Computed values

With DFT (r2SCAN), we obtain for an In atom (neighbours O at 2.13, 2.15, 2.16, 2.18, 2.37 and 2.39 Å; nearest metal Zn at 3.19 Å; 4.53 Å from the defect) at interstitial H (charge 0; as H on metal; nearest metals Zn at 1.8 Å, In at 2.0 Å, Zn at 3.1 Å, In at 3.1 Å and Zn at 3.1 Å) in amorphous In-Ga-Zn-O (In:Ga:Zn = 4:2:3) (remark: a learned potential made the glass; the structure isn't a minimum in HSE06; this method's Ga and In couplings were 30 to 70% too small in two measured radicals; the isotropic part lacks core polarization; this form is never the stable one in HSE06) a ¹¹⁵In isotropic hyperfine coupling constant of -92.0 MHz, a ¹¹⁵In HFCC (smallest-magnitude principal component) of -89.0 MHz, a ¹¹⁵In HFCC (intermediate-magnitude principal component) of -93.0 MHz and a ¹¹⁵In HFCC (largest-magnitude principal component) of -94.0 MHz.
With LDA on r²SCAN+rVV10 geometries, we obtain for the 180° domain wall on (10-10) in wurtzite Al0.500Mg0.250Hf0.250N (the zigzag inversion boundary IDB*, one random arrangement of 216 sites) (remark: not checked against measurements) a DW energy of 156 mJ/m² and a mean domain-wall motion barrier (rigid planar wall, one step) of 212 mJ/m².